Calculated properties

crystal & symmetry & method & remark & net magnetic moment μ [μ_B/atom] \\
\hline
tetragonal Ti3Ge & I-4 & r2SCAN & the magnetic order is undecided & 0.00 \\